Calculated properties

optB86b-vdW predicts that orthorhombic Bi2O2S [Pnnm] has a calculated least direct gap of 1.15 eV.
DFT-HSE06 gives orthorhombic Y3O3BrCl2 [Cmme] a calculated least direct gap of 6.08 eV.